Calculated properties

At the HISS level, Y2C3N6 (C2/m) shows a Θ_D (elastic) of 536.7 K.
According to HSE06, V4Pd (Fmmm) has a Θ_D (elastic) of 364.6 K.
At the GGA-PBEsol level, ordered MgSe0.2Te0.8 (I-4m2) shows a Θ_D (elastic) of 191.0 K.
According to GGA-PBEsol, Ba2Mg2Sb2O (P6_3/mmc) has a Θ_D (elastic) of 253.5 K.
According to MACE-MPA-0 (machine-learned potential), Ir4In4AlB (C2/m) has a Θ_D (elastic) of 273.5 K.
According to GGA-PBEsol, KLiMgO2 (C2/m) has a Θ_D (elastic) of 479.1 K.
According to GGA-PBEsol, Sr5Sb2OTe (P4/mmm) has a Θ_D (elastic) of 240.1 K.
According to SevenNet-l3i5 (machine-learned potential), Ta5Bi (Cmmm) (remark: doubtful: it relaxed to a cell whose proportions differ from the given one's by over 8%) has a Θ_D (elastic) of 149.2 K.
According to GGA-PBEsol, YSc2In3TeS5 (Cm) has a Θ_D (elastic) of 216.1 K.
According to HSE06, TiZn5 (Cmmm) has a Θ_D (elastic) of 363.9 K.
Measurements on AgInTe2 (I-42d) find a Debye temperature of 155.9 K (extrapolated to 0 K). At the vdW-DF-cx level, AgInTe2 (silver indium ditelluride) (R3m) shows a Θ_D (elastic) of 121.2 K.
According to GGA-PBEsol, TaNb3BiN3 (Cm) has a Θ_D (elastic) of 373.6 K.
At the PET-OMAD-S (machine-learned potential) level, Pd3Pt5 (Amm2) shows a Θ_D (elastic) of 224.6 K.
According to HISS, ordered Cd0.75Zn0.25Te (P3m1) has a Θ_D (elastic) of 180.8 K.
According to MACE-MPA-0 (machine-learned potential), Mg2Y2LuIn (P-3m1) has a Θ_D (elastic) of 251.2 K.
According to SevenNet-0 (machine-learned potential), Mg2RuInGa2 (C2/m) has a Θ_D (elastic) of 222.0 K.
At the GGA-PBEsol level, HfW2C2 (Immm) shows a Θ_D (elastic) of 417.0 K.
At the GGA-PBEsol level, Ba2Au (P-3m1) shows a Θ_D (elastic) of 97.26 K.
According to GFN1-xTB (tight binding), CSi9 (I-4) has a Θ_D (elastic) of 604.8 K.
At the GGA-PBEsol level, Mg2GaSn (I4/mmm) shows a Θ_D (elastic) of 212.0 K.
At the GGA-PBEsol level, MgY2SnN4 (I-42m) shows a Θ_D (elastic) of 347.2 K.
According to HSE06, Ta2NbCN2 (Pm) has a Θ_D (elastic) of 579.4 K.
According to MACE-MPA-0 (machine-learned potential), Sr2PbSnO (P4/mmm) has a Θ_D (elastic) of 238.0 K.
At the GGA-PBEsol level, BaCaF2Br2 (P4mm) shows a Θ_D (elastic) of 242.8 K.